Computed values

Calculations on a Si dangling bond (backed by two Ge and one O) with added Br near the interface of HfO2/SiO2 on Si0.75Ge0.25(001) strained to Si (0.4 Å into the Si0.75Ge0.25 from interface 4, the lower (001) face of Si0.75Ge0.25 against SiO2) with HISS (remark: one site in one model; the site was built around H, so may be tight; a lower structure may be missing; not checked against measurements) yield a passivation reaction energy (negative if exothermic) exchanging atoms with Br2 molecules (Fermi level at mid-gap of Si0.75Ge0.25) of -2.68 eV and a passivation reaction energy (negative if exothermic) from HBr, releasing 1/2 H2 (Fermi level at mid-gap of Si0.75Ge0.25) of -2.11 eV.